Computed values

crystal; symmetry; functional; r2SCAN resistivity of a square wire of width 8 nm at 300 K [micro-ohm cm]
SrPtSb; P-6m2; r²SCAN; 28.6
Ti4VB4C3; P-3m1; r²SCAN; 32.6
Sc3N2; P-3m1; r²SCAN; 29.7
rock-salt ScSe; -; r²SCAN; 73.5